Simulation summary

rev-vdW-DF2 gives α-SeBr (remark: doubtful) a mean electron mass of 0.69 electron masses.
r2SCAN predicts that Ta2NbVO10 [Pm] (-0.8% biaxial strain in the (001) plane) (remark: doubtful) has a mean electron mass of 1.78 electron masses.
r2SCAN predicts that AuNaC2N2 [R-3] has a mean electron mass of 0.26 electron masses.
PBEsol gives a sheet of MoS2 (-0.5% uniaxial strain along a shortest lattice vector) a mean electron mass of 0.45 electron masses.
rev-vdW-DF2 predicts that ordered MoSe1.5Te0.5 [Imm2] (remark: doubtful) has a mean electron mass of 0.55 electron masses.
PBEsol gives ZrGe5N8 [R-3m] a mean electron mass of 0.18 electron masses.
r2SCAN gives Y3CF5 [P-62m] (at 4 GPa) (remark: doubtful) a mean electron mass of 0.47 electron masses.
PBE predicts that the strontium zirconium hafnium oxide Sr2ZrHfO6 [P4/mmm] has a mean electron mass of 0.52 electron masses.
vdW-DF-cx gives the magnesium cadmium zinc oxide MgCdZn2O4 [Amm2] (+1.6% axial strain in the [010] direction) a mean electron mass of 0.18 electron masses.
r2SCAN predicts that the cesium sodium selenide CsNaSe [F-43m] has a mean electron mass of 0.32 electron masses.
LDA+U gives the lead zirconium titanium oxide Pb2ZrTiO6 [Pmm2] a mean electron mass of 0.32 electron masses.
mBJ gives ordered Cs0.5Rb0.5F [P4/mmm] a mean electron mass of 0.73 electron masses.